At the AM05 level, ordered Mg$_{0.75}$Zn$_{0.25}$S in Pm$\bar{3}$m (P = 6 GPa) (remark: doubtful: it includes the strain energy of another functional's geometry) shows a relative enthalpy ΔH vs. the R$\bar{3}$m polymorph of 1.01 meV/atom.